Simulation summary

Formula	System	Theory	Remark	Result
a bilayer of GaSe-type GaInS2 (S-Ga-In-S from the bottom) sliding from AbbA BaaB to AbbA CbbC stacking	sites lettered from the bottom, anions in capitals	rev-vdW-DF2	not checked against measurements	lattice constant (fixed at the monolayer value) 3.734 Å; change in the electrostatic potential step (top vacuum minus bottom vacuum) -2.3 mV; switchable P_2D (half the absolute change in vertical dipole per area) 0.010 pC/m; peak interlayer shear stress (out of AbbA CbbC stacking) 320 MPa
bilayer of GaSe-type GaInSe2 (Se-In-Ga-Se from the bottom) on ZrSe2 sliding from AbC AbbA to AbC BccB stacking	sites lettered from the bottom, anions in capitals, strained to a common lattice	LDA	not checked against measurements	unit-cell parameter 3.766 Å; change in the electrostatic potential step (top vacuum minus bottom vacuum) -67.2 mV; switchable P_2D (half the absolute change in vertical dipole per area) 0.298 pC/m; sliding barrier per unit cell out of AbC AbbA stacking 28.14 meV per unit cell; sliding barrier per area out of AbC AbbA stacking 2.291 meV Å⁻²; sliding barrier per unit cell out of AbC BccB stacking 4.95 meV per unit cell
parallel bilayer of CaI₂ sliding from AbC AbC to AbC BcA stacking	sites lettered from the bottom, anions in capitals	LDA	not checked against measurements	lattice constant (fixed at the monolayer value) 4.349 Å; sliding barrier out of AbC AbC stacking 19.99 meV per unit cell; sliding energy barrier per unit area, starting from AbC AbC stacking 1.220 meV Å⁻²; barrier to interlayer sliding from the AbC BcA stacking order 13.37 meV per unit cell; theoretical interlayer shear strength, sliding out of AbC AbC stacking 242 MPa
bilayer of GaSe-type Ga2SSe (Se-Ga-Ga-S from the bottom) on ZrS2 sliding from AbC AbbA to AbC BccB stacking	sites lettered from the bottom, anions in capitals, strained to a common lattice	optB86b-vdW	not checked against measurements	unit-cell parameter 3.669 Å; change in the electrostatic potential step (top vacuum minus bottom vacuum) -35.6 mV; switchable P_2D (half the absolute change in vertical dipole per area) 0.158 pC/m
sliding vdW heterobilayer (top layer CdCl₂, bottom layer ZrSe₂, 0° twist, initial stacking AbC AbC, final stacking AbC BcA)	sites lettered from the bottom, anions in capitals, strained to a common lattice	rev-vdW-DF2	not checked against measurements	unit-cell parameter 3.790 Å; change in the electrostatic potential step (top vacuum minus bottom vacuum) -41.0 mV; switchable P_2D (half the absolute change in vertical dipole per area) 0.181 pC/m
parallel bilayer of MoSi₂N₄ sliding from AbBcBbA BcCaCcB to AbBcBbA CaAbAaC stacking	at -2% biaxial strain, sites lettered from the bottom, anions in capitals	optB86b-vdW	not checked against measurements	lattice parameter fixed to that of the isolated monolayer at the same strain 2.845 Å; change in the electrostatic potential step (top vacuum minus bottom vacuum) -215.6 mV; switchable P_2D (half the absolute change in vertical dipole per area) 0.955 pC/m; theoretical shear strength for interlayer slip 426 MPa; 2D elastic tensor component C11 of one layer 604.9 N/m; 2D elastic tensor component C12 of one layer 192.5 N/m
PtSSe/HfS₂ van der Waals bilayer sliding from AbC AbC to AbC BcA stacking, upper PtSSe layer with Se facing HfS₂, S facing vacuum and Pt in between	sites lettered from the bottom, anions in capitals, strained to a common lattice	rev-vdW-DF2	not checked against measurements	unit-cell parameter 3.622 Å; change in the electrostatic potential step (top vacuum minus bottom vacuum) 44.6 mV; switchable P_2D (half the absolute change in vertical dipole per area) 0.198 pC/m
4-layer GaSe with stacking sequence AbbA-BccB-CaaC-AccA	sites lettered from the bottom, anions in capitals	optB86b-vdW	not checked against measurements	lattice constant (fixed at the monolayer value) 3.773 Å; electrostatic potential jump from the vacuum below to the vacuum above -47.2 mV; vertical 2D polarization (up is positive) -0.418 pC/m
a parallel bilayer of GaSe-type GaTe sliding from AbbA BccB to AbbA CaaC stacking	sites lettered from the bottom, anions in capitals	rev-vdW-DF2	not checked against measurements	lattice constant (fixed at the monolayer value) 4.094 Å; change in the electrostatic potential step (top vacuum minus bottom vacuum) 101.5 mV; switchable P_2D (half the absolute change in vertical dipole per area) 0.449 pC/m; 2D elastic tensor component C11 of one layer 59.2 N/m; 2D elastic tensor component C12 of one layer 13.0 N/m